According to optB88-vdW//rev-vdW-DF2, the reaction Ru(C6H6)(chd)* → Ru(chd)* + C6H6* on Ru(10-15) precovered with 1.2 chd per nm² (1.69 nm² cell, chd: 1,3-cyclohexadiene) (remark: the same calculation in rev-vdW-DF2 missed its lab check on clean surfaces' barriers; an adsorbate's ring lies on the surface, and has nearly left its metal; DFT didn't follow the whole path) has an activation barrier from the adsorbed reactant of 0.17 eV.

At the HSE06 level, Mg on Hf's site next to interstitial Cu in monoclinic HfO2 in P21/c (charge 0, spin 1/2, about C1 symmetry, nucleus: Mg with 6 O at 2.01 to 2.33 Å and 1 Cu at 2.46 Å, part of the defect, 2.46 Å from the atom with the most spin) (remark: the isotropic part lacks core polarization) shows a principal ²⁵Mg hyperfine value (smallest in size) of 0.52 MHz, a principal ²⁵Mg hyperfine value (middle in size) of 1.04 MHz and a principal ²⁵Mg hyperfine value (largest in size) of 1.09 MHz.

At the TASK level, C on Si's site near the interface of SiO2 on 4H-SiC(1-100) (1.3 Å into the 4H-SiC from interface 2, at a site bonded to 3 C + 1 O) (remark: one site in one model; a metastable level in HSE06; the same calculation in HSE06 missed its lab check) shows a transition level above valence band of 4H-SiC (-1/-2) of 2.81 eV.

According to HSE06, Mg_Al-Zn_Al in AlN (charge -1, spin 1/2, about Cs symmetry, nucleus: N with 4 Al at 1.88 to 1.90 Å, 2.95 Å from the atom with the most spin, mean of 2 alike) has a principal ¹⁴N hyperfine value (smallest in size) of 0.20 MHz, a principal ¹⁴N hyperfine value (middle in size) of 0.23 MHz, a principal ¹⁴N hyperfine value (largest in size) of 4.84 MHz and a core-polarization part of the isotropic ¹⁴N hyperfine coupling of -1.40 MHz.

At the LAK on r2SCAN geometries level, a Ga atom (bonded to 4 O at 1.79 to 1.96 Å) in amorphous oxide with a metal composition of In:Ga:Zn = 4:1:1 (quenched sample no. 7, free of defects) (remark: such values missed their lab check; a learned potential made the glass) shows a quadrupole coupling C_Q of ⁷¹Ga of -33.2 MHz.

According to RPBE on r2SCAN+rVV10 geometries, a zero-bias (short-circuit) wurtzite GaN(0001) capacitor with two LaO-terminated LaNiO3(001) contacts (thickness 8 cation planes, cubic perovskite LaNiO3 lattice-matched to the film, single-domain) (remark: the same calculation in r2SCAN+rVV10 missed its lab check; an electrode reconstructed; an interface reacted; includes any change in the interface's bonding) has a change in the electron barrier on polarization switching (pointing away from the electrode minus toward it) of 0.89 eV.

According to r2SCAN ΔSCF on r2SCAN+rVV10 geometries, a surface Zn atom (bonded to 3 O, and to O of the adsorbate; 1.3 Å below the adsorbate-free surface's top heavy atom) beside adsorbed atomic O on hydroxylated wurtzite ZnO(0001), with 5.6 bridging OH per nm² (coverage 0.92 per nm²) (remark: the slab has an unscreened polarization field; the slab's own field lowers the top's lines by roughly 0.2 eV against the substrate's; a bond of the surface opens) has a core-level Zn 2p3/2 binding-energy shift (relative to the substrate's own line) of 0.41 eV and an initial-state part of the Zn 2p3/2 shift (relative to the substrate's own line) of 0.21 eV.

According to r2SCAN, P substituting for Si at the coincidence interface of C54 TiSi2(001) with bcc Ta(110) (substituting for Si 0.8 Å from the interface plane, one solute atom per 1.18 nm², matched at 6:15 surface cells, rotated by 10.7°, Ta strained by 1.6% and 0.2%, with a the shortest axis and c the longest) (remark: not checked against measurements; an idealized interface, with no sites tried inside the Ta) has a segregation energy from a substitutional site in bulk TiSi2 (negative if bound) of -0.26 eV.